DFT results

formula & case & functional & remark & result \\
\hline
oxygen-deficient ferroelectric o-phase Hf0.5Zr0.5O2 (Pca2_1), uncompensated, O-site vacancy fraction 3.12% & (111) film at +2% biaxial strain, one quasi-random Hf16Zr16O62 cell, single domain, axis 1 the long one and 3 along the polarization as counted from fluorite & DFT-LDA & not checked against measurements & elastic stiffness C44 84 GPa; elastic stiffness C55 83 GPa; elastic stiffness C66 122 GPa \\
o-phase Hf0.5Zr0.5O2 MIM stack with TiN(111) as both electrodes & O atom (bonded to 2 Hf at 1.99 to 2.10 Å and 1 Zr at 2.13 Å; 3.6 Å into the orthorhombic Hf0.5Zr0.5O2 from the electrode's outer plane that the polarization points away from) in a stack & PBEsol ΔSCF on r2SCAN geometries & atoms' shifts narrowly missed their lab check; one small model of the interface; the stack's own moments are left out; the shift's zero is unsure by a few tenths of an eV & O 1s XPS chemical shift referenced to the mean line of atoms 3 to 5.5 Å from the metal in orthorhombic Hf0.5Zr0.5O2 -0.08 eV; initial-state part of the O 1s shift (relative to the mean line 3 to 5.5 Å from the metal in the orthorhombic Hf0.5Zr0.5O2) -0.06 eV; final-state (screening) part of the O 1s shift (relative to the mean line 3 to 5.5 Å from the metal in the orthorhombic Hf0.5Zr0.5O2) -0.02 eV \\
alpha-cristobalite SiO2 (101) surface, single silanol coverage 4.9 /nm² & reaction O-MoOCl3* + H → O-MoOCl2* + HCl (ligand's removal by a hydrogen atom; following O-H* + MoOCl4 → O-MoOCl3* + HCl; the grafted Mo is bonded to one O of the surface), 1.63 nm² cell & RPBE//r2SCAN+rVV10 & not checked against measurements & reaction energy ΔE, separated reactants → separated products -2.18 eV \\
AlH2(N(CH3)2) adsorbed on Al/Rh-terminated RhAl(110) & - & r2SCAN+rVV10//rev-vdW-DF2 & the same calculation in rev-vdW-DF2 missed its lab check on binding energies & free energy of adsorption with harmonic vibrational contributions at 200 °C and 10 Pa -2.49 eV; free energy of adsorption with harmonic vibrational contributions at 300 °C and 10 Pa -2.25 eV; free energy of adsorption with harmonic vibrational contributions at 400 °C and 10 Pa -2.01 eV \\